DFT results

HSE06 (partly with r2SCAN force constants) + T-matrix and Boltzmann transport gives a substitutional Na impurity at the Si site in 4H-carborundum (space group P63mc, No. 186) (4H polytype, quasi-cubic (k) Si site, neutral, 3 unpaired electrons, 1e20 defects/cm³, averaged over directions) (remark: the same calculation in r2SCAN missed its lab check; leaves out scattering by the defect's spin or reorientation; the change in the bonds probably reaches beyond the atoms calculated; from a small supercell, whose images affect the defect strongly) a lattice thermal conductivity at 300 K (free paths limited by boundaries to 20 nm) of 24.0 W/(m K), a lattice thermal conductivity at 300 K (free paths limited by boundaries to 100 nm) of 49.2 W/(m K) and a lattice thermal conductivity at 300 K (free paths limited by boundaries to 1000 nm) of 85.9 W/(m K).